monoclinic MnPt₂CoB₂ (space group #8), +3.6% (001) biaxial strain, out-of-plane dimension fixed by DFT (PBEsol) → DOS within ~0.2 eV of EF 0.712 states/eV per atom, spin polarisation near the Fermi level -26.74 %, largest local magnetic moment (spin contribution) 3.114 Bohr magnetons, E_strained − E_unstrained 38.63 meV atom⁻¹, mean in-plane stress (negative in compression) 14.56 GPa
WReTe4 (space group P-6m2), at 4.5 GPa by DFT-LDA → DOS within ~0.2 eV of EF 0.636 states/eV per atom
monoclinic WMoN₃F₃ (space group #8), +2.4% (100) biaxial strain, out-of-plane dimension fixed by DFT (PBEsol) → DOS within ~0.2 eV of EF 0.395 states/eV per atom, E_strained − E_unstrained 12.65 meV atom⁻¹, mean in-plane stress (negative in compression) 5.578 GPa
tetragonal Ta₂Ni (space group #140), at the lattice parameters of Zr₂Ni by TPSS → DOS within ~0.2 eV of EF 1.115 states/eV per atom
Na2VMoO4 (space group C2/m) by DFT (PBEsol) (remark: doubtful) → DOS within ~0.2 eV of EF 0.380 states/eV per atom, spin polarisation near the Fermi level 3.66 %, largest local magnetic moment (spin contribution) 1.293 Bohr magnetons
L10 PtMn, P = 10 GPa, initial space group Cmmm by DFT (PBE) → DOS within ~0.2 eV of EF 0.782 states/eV per atom, spin polarisation near the Fermi level 11.16 %, largest local magnetic moment (spin contribution) 3.551 Bohr magnetons; vs experimental value: PtMn (P4/mmm) at ambient pressure: ordered moment = 4.3 μB (for Mn, neutron diffraction)
rhombohedral InAlAsSb (space group #160) by DFT (PBEsol) (remark: doubtful) → DOS within ~0.2 eV of EF 0.040 states/eV per atom
tetragonal HfTlAlAs₂ (space group #115) by r2SCAN+rVV10 → DOS within ~0.2 eV of EF 0.657 states/eV per atom